DFT results

Compound  Space group  Functional  Lowest optical phonon at the zone centre (negative if imaginary) [cm⁻¹]
BiSbS3  Pmn21, #31  rVV10  15.83
Pb2ZrTiO6  Cm, #8  MACE-MPA-0 (machine-learned potential)  24.44